Calculated properties

Formula & Space group & Theory & Result \\
\hline
Sn$_4$PtPd$_2$ & C2/m & MACE-MPA-0 (machine-learned potential) & volume 21.8 Å³ per atom \\
Pd$_2$TiZr$_2$Si$_3$ & Cmc2$_1$ & HSE06 & density of states within about 0.4 eV of the Fermi level 0.345 states/eV per atom \\
Pt$_5$Ge & Cmmm & LDA & density of states within about 0.2 eV of the Fermi level 0.899 states/eV per atom \\
HgMnF$_2$ & C2/m & MGGAC & net moment 0.00 μB per atom \\